compound  system  method  remark  result
adsorbate-free Al(111)  Cl atom (bonded to W) of intact adsorbed WCl5, 0.91 nm⁻² coverage  r2SCAN ΔSCF on r2SCAN+rVV10 geometries  its lab check passed, but had no case like this; may be in another magnetic state; a charge-transfer final state, so the main line may lie higher  Cl 2p3/2 binding energy (referenced to the Fermi level, calibrated to one measured line) 196.99 eV
fluorinated monoclinic HfO2(-111), with 18.3 F per nm²  Cl atom (bonded to Ti, and to Hf of the surface) of intact adsorbed TiCl4, coverage 0.76 per nm²  r2SCAN ΔSCF on r2SCAN+rVV10 geometries  its lab check passed, but had no case like this; the surface is metastable, as it has a lower form; partly dissociated, with a bond stretched by over 18%; a bond of the surface opens  Cl 2p3/2 core-level binding energy (CLBE, from the surface's pre-adsorption vacuum level, aligned to one measured peak) 205.38 eV
bare diamond(100) with an (2×1) reconstruction of symmetric dimers  Cl atom (bonded to C of the surface) of reacted BCl3 (split into BCl2 (on C) and Cl (on C)), 0.99 nm⁻² coverage  r2SCAN ΔSCF on r2SCAN+rVV10 geometries  its lab check passed, but had no case like this; other products may be lower  Cl 2p3/2 core-level binding energy (CLBE, from the surface's pre-adsorption vacuum level, aligned to one measured peak) 205.14 eV
ZrO2(-111) (monoclinic, hydroxylated, bridging OH at 4.5 nm⁻²)  Cl atom (in Cl2Hf; bonded to Hf, and to Zr of the surface) of the adsorbed product of the step O-H* + O-HfCl3* → (O)2HfCl2* + HCl (earlier: HfCl4 binds at O-H and loses Cl as HCl), 0.75 nm⁻² coverage  HSE06 ΔSCF on r2SCAN+rVV10 geometries  its lab check passed, but had no case like this; the product may have lower forms  Cl 2p3/2 core-level binding energy (CLBE, from the surface's pre-adsorption vacuum level, aligned to one measured peak) 203.19 eV
clean AlN(10-10) surface  Cl atom (in Cl3Si; bonded to Si, and to Al of the surface; Cl-Si 2.14 Å, Cl-surface Al 2.42 Å) of the adsorbed product of the step Si2Cl6 → SiCl3* + SiCl3* (SiCl3 = trichlorosilyl), 1.08 nm⁻² coverage  PBEsol ΔSCF on r2SCAN+rVV10 geometries  its lab check passed, but had no case like this; the product may have lower forms  Cl 2p3/2 core-level binding energy (CLBE, from the surface's pre-adsorption vacuum level, aligned to one measured peak) 205.71 eV
Cl–Si(100)(2×1) with one Si–Cl bond per dimer atom  surface Cl atom (bonded to Si, and to Al of the adsorbate; 0.2 Å below the adsorbate-free surface's top heavy atom) beside intact adsorbed AlHMe2, 0.85 nm⁻² coverage  HSE06 ΔSCF on r2SCAN+rVV10 geometries  its lab check passed, but had no case like this; at best metastable, as a reacted form is lower  Cl 2p3/2 core-level binding energy (CLBE, from the surface's pre-adsorption vacuum level, aligned to one measured peak) 205.13 eV
fluorinated (111) surface of cubic bixbyite Y2O3 with 3.1 bridging F atoms per nm²  Cl atom (bonded to 3 Y of the surface) of reacted MoO2Cl2 (split into ClMoO2 (on O and Y) and Cl (on Y)), 0.52 nm⁻² coverage  r2SCAN ΔSCF on r2SCAN+rVV10 geometries  its lab check passed, but had no case like this; other products may be lower  Cl 2p3/2 core-level binding energy (CLBE, from the surface's pre-adsorption vacuum level, aligned to one measured peak) 203.07 eV
bare Co(0001)  Cl atom (bonded to Hf, and to 3 Co of the surface; one of 2 alike) of intact adsorbed HfCp2Cl2, coverage 1.19 per nm²  r2SCAN ΔSCF on r2SCAN+rVV10 geometries  its lab check passed, but had no case like this  Cl 2p3/2 binding energy (referenced to the Fermi level, calibrated to one measured line) 199.47 eV
clean In0.5Ga0.5As(110) surface  Cl atom (bonded to Ga of the surface) of reacted SiCl4 (split into Cl3Si (on As) and Cl (on Ga)), 0.69 nm⁻² coverage  PBEsol ΔSCF on r2SCAN+rVV10 geometries  its lab check passed, but had no case like this; the alloy is an ordered stand-in; other products may be lower  Cl 2p3/2 core-level binding energy (CLBE, from the surface's pre-adsorption vacuum level, aligned to one measured peak) 202.80 eV
bare Ge(100) in the p(2×2) buckled-dimer reconstruction  Cl atom (bonded to Zr; one of 3 alike) of intact adsorbed ZrCl4, 0.78 nm⁻² coverage  HSE06 ΔSCF on r2SCAN+rVV10 geometries  its lab check passed, but had no case like this  Cl 2p3/2 core-level binding energy (CLBE, from the surface's pre-adsorption vacuum level, aligned to one measured peak) 203.21 eV
amorphous Al2O3 on amorphous InGaZnO4  added Cl atom (bonded to 1 Ga at 2.48 Å, 1 In at 2.60 Å and 1 Zn at 2.62 Å; 1.8 Å into the amorphous InGaZnO4 from the interface) at an O vacancy with added 2 Cl (charge 0; 0.9 Å into the amorphous InGaZnO4 from the interface) in a stack  PBEsol ΔSCF on HSE06 geometries  atoms' shifts narrowly missed their lab check; one small model of the interface; includes a wider rearrangement of the stack  XPS binding energy of Cl 2p3/2 from the valence-band edge of amorphous InGaZnO4, with single-line calibration to experiment 197.08 eV
adsorbate-free Cu(110)  Cl atom (in Cl4Mo; bonded to Mo, and to 2 Cu of the surface; one of 2 alike) of the adsorbed product of the step MoCl5 → MoCl4* + Cl*, 0.93 nm⁻² coverage  r2SCAN ΔSCF on r2SCAN+rVV10 geometries  its lab check passed, but had no case like this; the product may have lower forms  Cl 2p3/2 binding energy (referenced to the Fermi level, calibrated to one measured line) 198.83 eV
(2×1)-reconstructed Si0.5Ge0.5(100) with each dimer atom capped by a single Cl  surface Cl atom (bonded to Ga of the adsorbate; 0.6 Å below the adsorbate-free surface's top heavy atom) beside reacted GaEt3 (split into C4H10ClGa (with Cl from the slab, on Cl) and C2H5 (on Ge)), 0.82 nm⁻² coverage  HSE06 ΔSCF on r2SCAN+rVV10 geometries  its lab check passed, but had no case like this; one random arrangement of the alloy; other products may be lower  Cl 2p3/2 core-level binding energy (CLBE, from the surface's pre-adsorption vacuum level, aligned to one measured peak) 203.76 eV
amorphous Si3N4 with 4.3 F and 4.3 NH per nm²  Cl atom (bonded to B; one of 3 alike) of intact adsorbed BCl3, coverage 0.86 per nm²  PBEsol ΔSCF on r2SCAN+rVV10 geometries  its lab check passed, but had no case like this; one small patch, and a learned potential made the glass; the surface is metastable, as it has a lower form  Cl 2p3/2 core-level binding energy (CLBE, from the surface's pre-adsorption vacuum level, aligned to one measured peak) 203.64 eV
clean GaN(10-10) surface  Cl atom (bonded to Ta) of intact adsorbed TaCl5, 1.01 nm⁻² coverage  PBEsol ΔSCF on r2SCAN+rVV10 geometries  its lab check passed, but had no case like this; partly dissociated, with a bond stretched by over 18%  Cl 2p3/2 core-level binding energy (CLBE, from the surface's pre-adsorption vacuum level, aligned to one measured peak) 203.40 eV
adsorbate-free Ir(111)  Cl atom (bonded to Si) of intact adsorbed SiCl2, 0.98 nm⁻² coverage  RPBE ΔSCF on r2SCAN+rVV10 geometries  its lab check passed, but had no case like this; at best metastable, as a reacted form is lower  Cl 2p3/2 binding energy (referenced to the Fermi level, calibrated to one measured line) 198.91 eV